Crystal  Symmetry  Case  Theory  Remark  Result
tetragonal MnNiZn6  #139  external pressure of 6 GPa  DFT-PBEsol  -  D(E) averaged from about 0.4 eV below to about 0.4 eV above E_F 0.382 states/eV per atom; largest atomic spin magnetic moment 2.338 μB
cubic Ag2Sn3Pb  #224  with the lattice vectors of Cu2Sn3Pb  DFT-r2SCAN  doubtful  D(E) averaged from about 0.4 eV below to about 0.4 eV above E_F 0.505 states/eV per atom
WTi2IrO8  Cmm2  -  DFT (LDA)  -  D(E) averaged from about 0.4 eV below to about 0.4 eV above E_F 0.238 states/eV per atom
AuSnSb  P213  +3% biaxial strain in the (001) plane, other dimensions held  DFT-PBEsol  -  D(E) averaged from about 0.4 eV below to about 0.4 eV above E_F 0.467 states/eV per atom; energy relative to the unstrained structure 23.83 meV/atom; mean in-plane stress σ_∥ (positive = tensile) 4.718 GPa